crystal	symmetry	system	theory	remark	result	measured
Ca6MoWO12	R-3, #148	-	r²SCAN	-	theoretical direct gap Eg,dir 3.123 eV	-
Nb2MoO8	Cmm2, #35	with the lattice vectors of V2MoO8	GGA-PBEsol	-	theoretical direct gap Eg,dir 1.922 eV	-
cadmium metaborate	I4/m, #87	-2.4% [001] uniaxial strain	LDA	-	theoretical direct gap Eg,dir 3.812 eV	-
cesium hexachlorocerate(IV)	Fm-3m, #225	-	GGA-PBEsol	-	theoretical direct gap Eg,dir 1.846 eV	-
Al3GaO4	C2	-	vdW-DF3-opt2	-	theoretical direct gap Eg,dir 2.712 eV	-
Cd6S5Te	C2, #5	-	GGA-PBEsol	-	theoretical direct gap Eg,dir 0.780 eV	-
MgPb3S2SeTe	I4mm	+1.6% uniaxial strain along [110], other dimensions held	r²SCAN	-	theoretical direct gap Eg,dir 0.999 eV	-
tetragonal rutile tin dioxide	-	-	HSE06	doubtful: two programs disagree under PBEsol	theoretical direct gap Eg,dir 2.902 eV	band gap 3.7 eV (rutile, 0 K)
W2S3Se	R3m	-	LDA	-	theoretical direct gap Eg,dir 1.722 eV	-
Cd5ZnSTe5	P3m1	-	GGA-PBEsol	-	theoretical direct gap Eg,dir 0.309 eV	-
KHBr2	I4/mcm, #140	-	HSE06	-	theoretical direct gap Eg,dir 5.563 eV; directionally averaged hole effective mass (harmonic mean) 1.093 m_0	-
Sr2CdO2I2	C2/m, #12	with the lattice vectors of Sr2ZnO2I2	RS-DDH	-	theoretical direct gap Eg,dir 5.022 eV	-